Within DFT-r2SCAN, Cs2NaO4V in P21/m, monoclinic (T/K = 300) is found to have a phononic part of the thermal conductivity for heat flow along the crystallographic a axis of 0.89 W m-1 K-1, a lattice thermal conductivity along the b axis of 1.0 W m-1 K-1 and a κL,c of 0.80 W m-1 K-1.